Computed values

m-hafnium(IV) oxide, substitutional fluorine on the oxygen site, in its lowest form at each charge by HSE06 hybrid DFT (remark: not checked against measurements) => defect relaxation volume for q = 0 2.2 Å³